First-principles data

the reaction WOF4(g) + SiH(CH3)3(g) → W(s) + SiF4(g) + CO(g) + H2(g) + 2 CH4(g) was studied in CCSD(T) with measured sublimation enthalpies, where its reaction enthalpy ΔH at T = 298 K equals -2.37 eV.